## AlIrRuTi in P4mm, tetragonal
HSE06 hybrid DFT results
computed band gap: 0.00 eV

## SnO2 in Pccn, orthorhombic
r2SCAN meta-GGA results
density: 4.620 g/cm³
mean distance to the nearest neighbour: 1.949 Å
lattice constant a: 5.775 Å
lattice constant b: 10.03 Å
lattice constant c: 7.486 Å
mean distance from the Sn site to its 4 nearest neighbours: 1.983 Å
expt.: SnO2 (cassiterite, P42/mnm): density = 6.99 g/cm³ (gem-quality mineral)

## AlTiSm2O6 in P4/mmm, tetragonal
DFT (PBE) results
magnetic moment: 1.10 μB/atom

## B11 AgTi, +0.75% [100] uniaxial strain
PET-MAD-S 1.6 (machine-learned potential) results
remark: without LO-TO splitting
highest zone-center phonon: 309 cm-1